First-principles data

Calculations on MgCd2Hg2Te5 (I-4m2) with LDA (remark: doubtful: the gap is so narrow that the bands may be crossed or inverted) yield a calculated direct band gap of 0.099 eV.
With DD-r2SCANH, we obtain for InSO3H (P-1) a calculated direct band gap of 4.249 eV and an optical transition energy (median) of 10.81 eV.
Calculations on tetragonal CaTiO3 (I4/mcm) with SCAN0 yield a calculated direct band gap of 4.912 eV. Measurements on CaTiO3 (orthorhombic perovskite, Pnma) find a smallest direct gap of 3.5 eV (Gamma-Gamma, approximate).
Calculations on WSe3 (P4/mbm) with HSE06@PBE yield a calculated direct band gap of 1.433 eV.